Task: estimate the r2SCAN+rVV10 result for cubic PoTb (space group Fm-3m).
Answer: ω_p 5.56 eV, rms electron group velocity at E_F 7.57 ×10⁵ m/s and bulk resistivity × electron mean free path 12.7 ×10⁻¹⁶ Ω m²

Q: What does r2SCAN+U give for rhombohedral CoCr2Fe3O24P6 (space group R3)?
A: The cell volume per atom is 12 Å³ per atom.

Task: estimate the r²SCAN result for tetragonal BiCa5Ge2 (space group I4/mcm).
Answer: incompressibility 41 GPa

Task: estimate the r²SCAN result for rhombohedral Cu4S16Sn7 (space group R3m).
Answer: mean Cu Bader volume 14.3 Å³, mean Sn Bader volume 14.7 Å³ and mean S Bader volume 25.7 Å³

Task: estimate the r²SCAN result for tetragonal Ca2Cu3Ga4Pd (space group P-4m2).
Answer: interband ε_2 at 0.5 eV 84, interband ε_2 at 0.75 eV 59, interband ε_2 at 1 eV 35, interband ε_2 at 1.25 eV 24, interband ε_2 at 1.5 eV 20 and interband ε_2 at 2 eV 13

Q: What does r²SCAN give for Zn6Ga8Al (space group P-31m)?
A: The interband ε_2 at 3 eV is 8.7 and the interband ε_2 at 5 eV is 1.8.

Q: What does r²SCAN give for orthorhombic Ga2La3Si3 (space group Cmcm)?
A: The N_5d(E_F) of La in states/(eV·La atom) is 0.63, the N_4f(E_F) of La in states/(eV·La atom) is 0.087, the N_4s(E_F) of Ga in states/(eV·Ga atom) is 0.050, the N_4p(E_F) of Ga in states/(eV·Ga atom) is 0.21 and the N_3p(E_F) of Si in states/(eV·Si atom) is 0.19.

Q: What does r²SCAN give for Ag6SiO4(SO4) (space group I41/amd)?
A: The principal EFG component V_zz at the Si site is 0.21 ×10²¹ V/m², the electric field gradient asymmetry η at the silicon nucleus is 0.00, the principal EFG component V_zz at the S site is 0.184 ×10²¹ V/m², the electric field gradient asymmetry η at the sulfur nucleus is 0.00, the magnitude of e²qQ/h at the S site is 0.308 MHz and the maximum sulfur nuclear quadrupole resonance (NQR) frequency is 0.154 MHz.

Task: estimate the r²SCAN result for orthorhombic B4Cr3W (space group Imm2).
Answer: theoretical SOC-corrected band gap 0.00 eV

Q: What does r2SCAN+rVV10 shifted to the HSE06 gap give for monoclinic C6H6NO6P (space group P2_1)?
A: The n_∞ is 1.76, the ε_∞ is 3.11, the n(589 nm) is 1.82, the Δn(λ → ∞) is 0.267, the birefringence Δn at 589 nm is 0.305 and the Abbe value is 16.

Q: What does r²SCAN give for tetragonal Bi2FeHf4 (space group I4/mcm)?
A: The volume magnetization μ_0M is 0.10 T and the spin polarisation P(E_F) is -11 %.

Q: What does r²SCAN give for cubic EuPtSi (space group P2_13)?
A: The incompressibility is 93 GPa.

Q: What does r²SCAN give for tetragonal Ga2LaSn (space group P4/mmm)?
A: The DOS at E_F is 0.56 per eV per atom.

Task: estimate the r2SCAN+rVV10 result for Rb3NaTl2Cl6 (space group C2/m).
Answer: m_h* (11° from a) 2.9 m_e, effective mass of holes in the b direction 4.5 m_e and hole eff. mass (11° from ab-plane normal) 15 m_e

Task: estimate the r2SCAN+U result for triclinic AgMo3O16P3 (space group P-1).
Answer: incompressibility 58 GPa

Q: What does r2SCAN+U give for monoclinic CuF4Ni (space group P2_1/c)?
A: The shortest Cu–F distance is 1.88 Å and the shortest Ni–F distance is 1.99 Å.